Calculated properties

At the PBE+D3(BJ) level, a neutral vacancy on the sulfur sublattice (site 3 of 3) in W4Se5S3 in Cm, No. 8 (24-site supercell) shows an average outward movement of the atoms coordinating the defect site of -0.051 angstrom and a largest host-atom relaxation distance of 0.095 angstrom.
According to DFT (PBE), a neutral Si vacancy in NbSiC2 in P63mc (32-atom cell) has an average outward movement of the atoms coordinating the defect site of 0.206 angstrom and a largest host-atom relaxation distance of 0.261 angstrom.
According to DFT (r2SCAN), a neutral vacancy on the gallium sublattice in CuGaS2 in R-3m, No. 166 (28-site supercell) has an average outward movement of the atoms coordinating the defect site of 0.222 angstrom and a largest host-atom relaxation distance of 0.233 angstrom.
According to DFT (PBEsol), a neutral vacancy on the vanadium sublattice in InVC2 in P3m1, No. 156 (36-site supercell) has an average outward movement of the atoms coordinating the defect site of 0.512 angstrom and a largest host-atom relaxation distance of 1.132 angstrom.
According to DFT (PBEsol), a neutral Ni-on-Si antisite (next to 1 Co and 3 Ni) in CoNi2Si6 in P-3m1 (36-atom cell) has an average outward movement of the atoms coordinating the defect site of 0.119 angstrom and a largest host-atom relaxation distance of 0.157 angstrom.
According to r2SCAN+D3(BJ), a neutral Se-on-Sb antisite (site 2 of 4) in Sb6SeTe8 in Cm (30-atom cell) has an average outward movement of the atoms coordinating the defect site of 0.098 angstrom and a largest host-atom relaxation distance of 0.476 angstrom.
At the DFT (r2SCAN) level, a neutral vacancy on the silicon sublattice (site 2 of 4) in CSi7 in P-4m2, No. 115 (32-site supercell) shows an average outward movement of the atoms coordinating the defect site of -0.102 angstrom and a largest host-atom relaxation distance of 0.102 angstrom.
According to DFT (PBEsol), a neutral vacancy on the tellurium sublattice in SnCdTe2 in R-3m, No. 166 (28-site supercell) has an average outward movement of the atoms coordinating the defect site of -0.098 angstrom and a largest host-atom relaxation distance of 0.347 angstrom.
At the DFT (PBEsol) level, a neutral niobium-on-titanium antisite defect in TiNb2Mo4 in Cm, No. 8 (28-site supercell) shows an average outward movement of the atoms coordinating the defect site of 0.007 angstrom and a largest host-atom relaxation distance of 0.028 angstrom.
At the rev-vdW-DF2 level, a neutral vacancy on the titanium sublattice in TiMoSe2Te2 in P-6m2, No. 187 (24-site supercell) shows an average outward movement of the atoms coordinating the defect site of 0.023 angstrom and a largest host-atom relaxation distance of 0.039 angstrom.
At the DFT (PBEsol) level, a neutral vacancy on the silicon sublattice (site 3 of 5) in GeSi9 in Imm2, No. 44 (30-site supercell) shows an average outward movement of the atoms coordinating the defect site of -0.464 angstrom and a largest host-atom relaxation distance of 1.143 angstrom.
At the DFT (PBE) level, a neutral vacancy on the silicon sublattice in GeSi2N4 in I-42d, No. 122 (28-site supercell) shows an average outward movement of the atoms coordinating the defect site of 0.114 angstrom and a largest host-atom relaxation distance of 0.165 angstrom.
According to DFT (PBE), a neutral Ca vacancy in CaBe2Ge2 in P4/nmm (30-atom cell) has an average outward movement of the atoms coordinating the defect site of -0.037 angstrom and a largest host-atom relaxation distance of 0.072 angstrom.
According to DFT (PBEsol), a neutral vacancy on the oxygen sublattice (next to 1 Ge and 2 Sn) in SnGeO4 in Cmmm, No. 65 (24-site supercell) has an average outward movement of the atoms coordinating the defect site of -0.097 angstrom and a largest host-atom relaxation distance of 0.189 angstrom.
At the DFT (PBE) level, a neutral vacancy on the oxygen sublattice (site 1 of 2) in YLuO3 in R32, No. 155 (30-site supercell) shows an average outward movement of the atoms coordinating the defect site of 0.041 angstrom and a largest host-atom relaxation distance of 0.073 angstrom.
At the DFT (r2SCAN) level, a neutral Si-on-Sn antisite in SnSi7 in P-43m (64-atom cell) shows an average outward movement of the atoms coordinating the defect site of -0.165 angstrom and a largest host-atom relaxation distance of 0.165 angstrom.
According to DFT (PBEsol), a neutral vacancy on the oxygen sublattice (next to 2 Ir and 1 Rh) in RhIrO4 in Cmmm, No. 65 (24-site supercell) has an average outward movement of the atoms coordinating the defect site of -0.113 angstrom and a largest host-atom relaxation distance of 0.176 angstrom.
According to DFT (r2SCAN), a neutral cadmium-on-zinc antisite defect (site 2 of 2) in Cd5Zn2SSe6 in R3m, No. 160 (42-site supercell) has an average outward movement of the atoms coordinating the defect site of 0.154 angstrom and a largest host-atom relaxation distance of 0.162 angstrom.
According to DFT (PBEsol), a neutral vacancy on the germanium sublattice in GeSi2 in P-3m1, No. 164 (in-plane biaxial strain of -1.2%, (0001) orientation (pseudocubic {111}), 54-atom simulation cell) has an average outward movement of the atoms coordinating the defect site of -0.319 angstrom and a largest host-atom relaxation distance of 0.431 angstrom.
At the PBE+D3(BJ) level, a neutral vacancy on the selenium sublattice in WTaS2Se2 in P-6m2, No. 187 (24-site supercell) shows an average outward movement of the atoms coordinating the defect site of -0.101 angstrom and a largest host-atom relaxation distance of 0.133 angstrom.
At the PBE+D3(BJ) level, a neutral vacancy on the indium sublattice in InGaS2 in R3m, No. 160 (28-site supercell) shows an average outward movement of the atoms coordinating the defect site of -0.465 angstrom and a largest host-atom relaxation distance of 1.740 angstrom.
At the DFT (r2SCAN) level, a neutral vacancy on the lead sublattice (site 2 of 2) in MgPb3Se4 in R-3m, No. 166 (32-site supercell) shows an average outward movement of the atoms coordinating the defect site of 0.038 angstrom and a largest host-atom relaxation distance of 0.112 angstrom.
At the DFT (PBEsol) level, a neutral hafnium-on-zirconium antisite defect in HfZrC2 in R-3m, No. 166 (28-site supercell) shows an average outward movement of the atoms coordinating the defect site of -0.014 angstrom and a largest host-atom relaxation distance of 0.014 angstrom.
At the DFT (PBE) level, a neutral tin-on-sulfur antisite defect in SnS2 in Fd-3m, No. 227 (24-site supercell) shows an average outward movement of the atoms coordinating the defect site of 0.028 angstrom and a largest host-atom relaxation distance of 0.562 angstrom.